| crystal | space group | system | functional | remark | result |
|---|---|---|---|---|---|
| CrFeF6 | R-3, #148 | - | LAK | not the ground state | largest atomic spin magnetic moment 4.320 μB |
| CeOBr | P4/nmm, #129 | - | PBEsol+U | - | largest atomic spin magnetic moment 0.983 μB |
| Cs2VF4 | I4/mmm | - | HSE12 | - | largest atomic spin magnetic moment 2.448 μB |
| NiSiO3 | R-3 | - | DD-RSH-CAM | - | largest atomic spin magnetic moment 1.841 μB |
| CaRhF6 | R-3, #148 | - | r2SCAN | - | largest atomic spin magnetic moment 0.646 μB |
| Sr2RuInO6 | Fm-3m, #225 | in the unit cell of Sr2RuAlO6 | PBEsol | - | largest atomic spin magnetic moment 1.551 μB |
| CoGa2Se4 | I-42m, #121 | +1.5% biaxial strain parallel to (001), zero out-of-plane strain | r2SCAN+rVV10 | - | largest atomic spin magnetic moment 2.388 μB; strain energy E_s 3.692 meV per atom; mean in-plane stress (negative in compression) 1.634 GPa |
| VO2At | Cmcm, #63 | - | HSE06+D3(BJ) | - | largest atomic spin magnetic moment 0.860 μB |